compound	symmetry	system	theory	remark	result
NaBrF2	R-3m	at 5 GPa	LDA	-	hole effective mass (harmonic mean over directions) 0.871 m0
AgTi	P4/mmm	-	PBEsol+SOC	-	calculated E_gap 0.00 eV
Zn₃IrHf₄	Pmmm	-	optB88-vdW	-	density of states N(E) averaged over approximately EF ± 0.2 eV 0.530 states/eV per atom
Cd₂ZnFe₃	P4/mmm	-	r²SCAN	-	density of states N(E) averaged over approximately EF ± 0.2 eV 0.449 states/eV per atom; spin polarization P close to the Fermi level -34.98 %; largest local magnetic moment (spin contribution) 2.979 μ_B; mL (most magnetic element) 0.048 μ_B
Ni₅Ti	Cmmm	-	GGA-PBEsol	-	heat of formation -0.32 eV atom⁻¹
PbCsGeO₃F	P-6m2	-	SevenNet-0+D3(BJ) (machine-learned potential)	-	lowest ω_opt(Γ) (< 0 if imaginary) -198.7 cm-1
ZnCd₃Mg₂O₆	P2/m	-	vdW-DF-cx	doubtful: the gap is so narrow that the bands may be inverted	hole effective mass (harmonic mean over directions) 0.782 m0
YGeTeO₆	P312	-	GGA-PBEsol	doubtful: the average over energy may be far from the value at the Fermi level itself, and can even change the other way	density of states N(E) averaged over approximately EF ± 0.2 eV 0.482 states/eV per atom
Al₅Cu₂Ta	I4/mmm	at p = 6 GPa	r²SCAN	-	bulk modulus B0 156 GPa
rhombohedral LAO	R-3c	biaxially strained by +1% in the (10-10) plane	GGA-PBEsol	-	elastic strain energy 1.555 meV atom⁻¹; average in-plane stress (tensile positive) 3.013 GPa
PbAg₂BaSSe₃	Cm	with the lattice vectors of BaAg₂GeSSe₃	GGA-PBEsol	-	calculated E_gap 0.00 eV
AgV₇	I4/mmm	-	PET-OMAD-S (machine-learned potential)	-	elastic stiffness coefficient c44 23.76 GPa; Hill-averaged Poisson ratio 0.402; polycrystalline longitudinal sound velocity 5.511 km s⁻¹; polycrystalline transverse sound velocity 2.236 km s⁻¹; θD from the mean sound velocity 317.5 K